revPBE run on hexagonal KZnP in P63/mmc, under biaxial strain of +2% in the (0001) plane finished: lowest optical phonon at the zone centre (negative if imaginary) = 51.88 cm⁻¹
DFT (r2SCAN) run on ScTeCl, sheet, ΔL/L0 = +3.6% along the in-plane direction orthogonal to a shortest lattice vector, other dimensions clamped finished: lowest optical phonon at the zone centre (negative if imaginary) = 30.93 cm⁻¹
PET-OMat-S (machine-learned potential) run on trigonal InGa2Sb3 in P3m1 finished: lowest optical phonon at the zone centre (negative if imaginary) = 23.72 cm⁻¹
rigid-ion Morse (force field) run on 2H-ScCuO2 in P63/mmc finished: lowest optical phonon at the zone centre (negative if imaginary) = -40.96 cm⁻¹
PET-OMAD-S+D3(BJ) (machine-learned potential) run on hexagonal GaS, under biaxial strain of +3% in the (0001) plane finished: lowest optical phonon at the zone centre (negative if imaginary) = 27.69 cm⁻¹
DFT (LDA) run on orthorhombic AuCuSn2 in Pmma finished: lowest optical phonon at the zone centre (negative if imaginary) = 24.54 cm⁻¹
SevenNet-l3i5 (machine-learned potential) run on trigonal HfWN2 in P-3m1 finished: lowest optical phonon at the zone centre (negative if imaginary) = 60.17 cm⁻¹
PBE+D3(BJ) run on trigonal ordered GaTe0.25Se0.25S0.5 in P3m1 finished: lowest optical phonon at the zone centre (negative if imaginary) = 23.46 cm⁻¹